{"formula": "L1₀-ordered AuAg(101) slab", "case": "14.4 Å film", "xc": "DFT (PBE)", "mean distance to the nearest neighbour [Å]": 2.906, "distance between the film's outermost nuclei [Å]": 12.03, "shortest distance between two atoms [Å]": 2.891}
{"formula": "argutite (germanium dioxide)", "case": "(001) surface plane, 10.2 Å film", "xc": "PBE+D3(BJ)", "ionization potential [eV]": 6.9}
{"formula": "K₃P (potassium phosphide)", "sg": "P6₃/mmc, hexagonal", "xc": "RPBE", "remark": "doubtful: it includes the strain energy of another functional's geometry", "energy of formation [eV per atom]": -0.1}
{"formula": "SiGe", "sg": "Pmma, orthorhombic", "case": "neutral Si vacancy, 32-atom cell, Si-rich", "xc": "DFT (PBE)", "defect formation energy [eV]": 3.1}